{"compound": "Ir4Cu5Pd", "space_group": "P2/m, monoclinic", "method": "PET-MAD-S 1.6 (machine-learned potential)", "bulk modulus B [GPa]": 195}
{"compound": "LiVSe3", "space_group": "Cm, monoclinic", "method": "PET-MAD-S 1.6 (machine-learned potential)", "bulk modulus B [GPa]": 17}
{"compound": "Sr2Ca2Mg2As3P", "space_group": "Cm", "method": "PET-OMat-S+D3(BJ) (machine-learned potential)", "bulk modulus B [GPa]": 47}
{"compound": "Ni8N", "space_group": "Fm-3m, cubic", "method": "MACE-MPA-0 (machine-learned potential)", "bulk modulus B [GPa]": 222}
{"compound": "cesium iodide", "space_group": "Fm-3m, cubic", "observed": "CsI (Pm-3m): bulk modulus 12.7 GPa (single crystal, 300 K, from single-crystal elastic constants)", "method": "r²SCAN", "bulk modulus B [GPa]": 10}
{"compound": "Li2SiSeS2", "space_group": "Cc, monoclinic", "method": "PBEsol", "bulk modulus B [GPa]": 35}
{"compound": "Th4N4BrCl3", "space_group": "I4mm", "method": "PET-MAD-S 1.6 (machine-learned potential)", "bulk modulus B [GPa]": 70}
{"compound": "HgHfO3", "space_group": "R-3c", "method": "vdW-DF2", "bulk modulus B [GPa]": 159}
{"compound": "Ti2N2O", "space_group": "I4/mmm, tetragonal", "method": "PET-MAD-S 1.6 (machine-learned potential)", "bulk modulus B [GPa]": 162}
{"compound": "In4P3Sb", "space_group": "Pmm2", "method": "PET-OMat-S (machine-learned potential)", "bulk modulus B [GPa]": 50}
{"compound": "MoCu2", "space_group": "I4/mmm, tetragonal", "method": "vdW-DF-C09", "bulk modulus B [GPa]": 208}
{"compound": "Ta2PtTi3", "space_group": "R-3m, rhombohedral", "method": "EAM (force field)", "bulk modulus B [GPa]": 152}
{"compound": "BaSc2Mg", "space_group": "Fm-3m", "method": "PBEsol", "bulk modulus B [GPa]": 31}
{"compound": "Sn3Pt2S8Se2", "space_group": "P3m1, trigonal", "method": "HSE06+D3(BJ)", "bulk modulus B [GPa]": 50}
{"compound": "Ba3Zn2", "space_group": "P-3m1, trigonal", "method": "PET-OMAD-S (machine-learned potential)", "bulk modulus B [GPa]": 16}
{"compound": "SrGeAs2O8", "space_group": "C2/m", "method": "CHGNet 0.3.0 (machine-learned potential)", "bulk modulus B [GPa]": 56}